crystal & system & theory & remark & ΔrG(25 °C) [kJ/mol] \\
\hline
aqueous process yielding Si(OH)2(SiH3)(OP(O)(OH)2) + SiH4 from H3PO4 + Si(OH)2(SiH3)2 & undissociated molecules at 1 mol/L in pure water, no explicit solvent & r2SCAN-D4/SMD//B3LYP-D4 & checked against only a few measurements & -116.9 \\
solution-phase reaction HF + SiH(OH)2(GeH3) → SiF(OH)2(GeH3) + H2 (solvent: water) & undissociated molecules at 1 mol/L in pure water, no explicit solvent & LC-ωPBE-D3(BJ)/SMD//B3LYP-D4 & checked against only a few measurements; the continuum hydrates HF too weakly & -120.7 \\
solution-phase reaction HF + Si(OH)3(SnH3) → SiF(OH)3 + SnH4 (solvent: water) & undissociated molecules at 1 mol/L in pure water, no explicit solvent & ωB97M-V/C-PCM//B3LYP-D4 & checked against only a few measurements & -143.4 \\
solution-phase reaction NH2OH + SiF2(OH)(OSiH3) → SiF2(OH)(ONH2) + SiH3(OH) (solvent: water) & undissociated molecules at 1 mol/L in pure water, no explicit solvent & LC-ωPBE-D3(BJ)/SMD//B3LYP-D4 & checked against only a few measurements & 24.6 \\